Simulation summary

We ran r2SCAN meta-GGA on Mg11Ni4Ga9 [Cmmm] and found that its shortest Ni–Ga distance is 2.36 angstrom, its shortest Mg–Ni distance is 2.67 angstrom and its shortest Mg–Ga distance is 2.80 angstrom.

We ran r2SCAN meta-GGA on Mo10Si5P [I422] and found that its unscreened free-electron (Drude) plasma energy is 3.47 eV, its energy of the lowest plasmon mode is 22.40 eV, its α_s (opaque sample) is 38 %, its fraction of daylight transmitted by a 10-nm-thick film is 19 %, its width of the hyperbolic region is 0.00 eV and its average interband ε₂ between 800 and 2500 nm is 61.

We ran r2SCAN shifted to the HSE06 gap on SrAg2F8 [I-4] and found that its refractive index extrapolated to infinite wavelength is 1.75, its optical dielectric constant is 3.06, its n at 589 nm is 1.80, its birefringence Δn at long wavelengths is 0.254, its birefringence at 589 nm is 0.290 and its Abbe's number is 18.

We ran HSE06 hybrid DFT on sodium tetraphenylborate (C24H20BNa) [I-42m] and found that its computed bandgap is 4.71 eV.